Simulation summary

crystal & space group & functional & result \\
\hline
C₁₀H₂₀N₂O₆ & P2₁/c, No. 14 & r²SCAN+rVV10 & electron mass (along b) 9.2 m_e \\
AsSbSr₃ & P2₁/c, No. 14 & r²SCAN+rVV10 & electron mass (at 2° from [101]) 0.21 m_e; electron mass (along [10−1]) 0.23 m_e; electron mass (along b) 0.39 m_e \\
Br₄Cl₂K₂Mo & C2/m, No. 12 & r²SCAN+U+rVV10 & electron mass (at 5° from a) 3.1 m_e; electron mass (along b) 5.5 m_e; electron mass (at 5° from the normal to the ab plane) 8.2 m_e \\
Ba2CrO4 & P21/m & r²SCAN+U & electron mass (at 2° from a) 1.8 m_e; electron mass (at 2° from the normal to the ab plane) 13 m_e; electron mass (along b) 24 m_e \\